Q: What does HSE06 give for SrLaMnTaO6(010) surface (space group Pc) (outermost layer O, subsurface O and SrO, from the bulk band edges)?
A: The E_vac − E_VBM is 5.62 eV.

Task: estimate the r2SCAN result for YSc3O6(30-1) surface (space group P2_1/m) (outermost layer 2 O, subsurface O, from the bulk band edges).
Answer: E_vac − E_VBM 6.66 eV

Q: What does HSE06 give for In4AsP3(001) surface (space group Amm2) (outermost layer a half-occupied layer of In, subsurface 2 P, from the bulk band edges)?
A: The E_vac − E_VBM is 5.03 eV.

Task: estimate the HSE06 result for CuBSeS(011) surface (space group I2_12_12_1) (outermost layer Cu, subsurface Se, from the bulk band edges).
Answer: E_vac − E_VBM 5.36 eV

Task: estimate the r2SCAN result for InCrO4F(20-1) surface (space group C2/m) (outermost layer O, subsurface F, from the bulk band edges).
Answer: E_vac − E_VBM 8.44 eV

Task: estimate the HSE06 result for the (10-12) surface of CaAl2Si2-type BaCd2As2 (space group P-3m1) (ending in As over Cd, from the bulk band edges).
Answer: E_vac − E_VBM 4.35 eV

Q: What does HSE06 give for the (110) surface of LaCrO3 (space group Pm-3m) (ending in half a plane of O over LaCrO, from the bulk band edges)?
A: The E_vac − E_VBM is 6.11 eV.

Task: estimate the HSE06 result for the (021) facet of CaNi2O3(O2) (space group Pmmn) (outermost layer 2 O, subsurface O, from the bulk band edges).
Answer: E_vac − E_VBM 6.68 eV

Task: estimate the r2SCAN+rVV10 result for PdH2S4O14(001) surface (space group P2_1/c) (outermost layer O, subsurface O and O, from the bulk band edges).
Answer: E_vac − E_VBM 7.50 eV

Q: What does HSE06 give for rock-salt CaSe(210) surface (outermost layer CaSe, subsurface CaSe, from the bulk band edges)?
A: The E_vac − E_VBM is 5.26 eV.

Q: What does r2SCAN+U+rVV10 give for MnMo2F12(011) surface (space group P-1) (outermost layer F, subsurface F and F, from the bulk band edges)?
A: The E_vac − E_VBM is 8.16 eV.

Task: estimate the HSE06 result for Ba5SrO6(131) surface (space group C2/m) (outermost layer Ba5SrO6, subsurface Ba5SrO6, from the bulk band edges).
Answer: E_vac − E_VBM 4.00 eV

Task: estimate the HSE06 result for Y4CrOS6(110) surface (space group Pmn2_1) (outermost layer a half-occupied layer of Cr, subsurface 2 S, from the bulk band edges).
Answer: E_vac − E_VBM 4.89 eV

Q: What does HSE06 give for tavorite-type V(PO4)F(111) surface (outermost layer OF, subsurface F (out of OF) and PO, from the bulk band edges)?
A: The E_vac − E_VBM is 10.20 eV.

Task: estimate the r2SCAN+rVV10 result for C9H11Cu2N15(001) surface (space group P-1) (outermost layer HN, subsurface N, from the bulk band edges).
Answer: E_vac − E_VBM 6.12 eV

Q: What does HSE06 give for the (101) surface of C12H12F4O8Zn (space group P-1) (ending in H (out of HF) over H, half a plane of H2C2O2, F (out of HF) and H2CF, from the bulk band edges)?
A: The E_vac − E_VBM is 6.44 eV.

Q: What does HSE06 give for low-temperature clinopyroxene LiCrSi2O6(110) surface (outermost layer 2 O, subsurface 2 Cr, from the bulk band edges)?
A: The E_vac − E_VBM is 8.06 eV.

Q: What does HSE06 give for Cr7(PO4)6(010) surface (space group P-1) (outermost layer O (out of CrO3), subsurface CrO2 (out of CrO3) and P, from the bulk band edges)?
A: The E_vac − E_VBM is 5.61 eV.

Q: What does r2SCAN+rVV10 give for the (010) surface of Cs3NaPt2(CN)8·3H2O (space group C2/c) (ending in Pt2C8N6 over 2 N, from the bulk band edges)?
A: The E_vac − E_VBM is 6.41 eV.

Q: What does r2SCAN+U give for CaLaFeSbO6(100) surface (space group P1) (outermost layer O, subsurface O, O and CaLaFeSb, from the bulk band edges)?
A: The E_vac − E_VBM is 4.55 eV.

Q: What does HSE06 give for the (11-20) surface of α-GeTe (space group R3m) (ending in GeTe over GeTe, from the bulk band edges)?
A: The E_vac − E_VBM is 4.63 eV.

Q: What does r2SCAN+U give for the (101) surface of MgV2O4 (space group I41/a) (ending in half a plane of V over Mg, from the bulk band edges)?
A: The E_vac − E_VBM is 3.45 eV.

Q: What does HSE06 give for AgGaTeSe(101) surface (space group I2_12_12_1) (outermost layer Te, subsurface Ga, from the bulk band edges)?
A: The E_vac − E_VBM is 5.73 eV.

Task: estimate the r2SCAN result for BaSr3Zr4O12(010) surface (space group Pm) (outermost layer O, subsurface O and 2 Zr, from the bulk band edges).
Answer: E_vac − E_VBM 5.84 eV

Q: What does HSE06 give for the (110) surface of MgAlO(PO4) (space group P21/c) (ending in O over O, O and P, from the bulk band edges)?
A: The E_vac − E_VBM is 11.10 eV.

Q: What does r2SCAN+rVV10 give for Mg2CdZn2Te5(001) surface (space group I-4m2) (outermost layer a half-occupied layer of Cd, subsurface Te, from the bulk band edges)?
A: The E_vac − E_VBM is 5.33 eV.

Q: What does HSE06 give for Cu2SiSe3(010) surface (space group Cc) (outermost layer CuSiSe2, subsurface CuSe, from the bulk band edges)?
A: The E_vac − E_VBM is 5.54 eV.

Task: estimate the HSE06 result for CrPSe3S(111) surface (space group C2/m) (outermost layer Se, subsurface CrS, from the bulk band edges).
Answer: E_vac − E_VBM 5.89 eV

Q: What does r2SCAN+rVV10 give for PaCl5(110) surface (space group C2/c) (outermost layer Cl, subsurface Cl and Cl, from the bulk band edges)?
A: The E_vac − E_VBM is 8.31 eV.

Q: What does HSE06 give for Ag2SiS3(001) surface (space group P2_1/c) (outermost layer a half-occupied layer of Ag, subsurface 2 S, Ag, S, 2 Si, S, Ag, 2 S and 2 Ag, from the bulk band edges)?
A: The E_vac − E_VBM is 6.08 eV.

Task: estimate the r2SCAN+U result for CaV2O4(001) surface (space group Fddd) (outermost layer a half-occupied layer of Ca, subsurface 2 O, from the bulk band edges).
Answer: E_vac − E_VBM 3.78 eV

Q: What does r2SCAN give for SrCu2S2(100) surface (space group Pnma) (outermost layer a half-occupied layer of Sr, subsurface S, from the bulk band edges)?
A: The E_vac − E_VBM is 3.36 eV.